Computed values

HSE run on monoclinic SrCa2PbTeSe3 (Pm, #6) (remark: doubtful: it includes the strain energy of another functional's geometry) finished: enthalpy of mixing ΔH_mix from the P2/m end members SrCa2PbTe4 and SrCa2PbSe4 = 23.52 meV per atom
HSE run on monoclinic SrCa2PbTe3Se (Pm, #6) (remark: doubtful: it includes the strain energy of another functional's geometry) finished: enthalpy of mixing ΔH_mix from the P2/m end members SrCa2PbTe4 and SrCa2PbSe4 = 20.02 meV per atom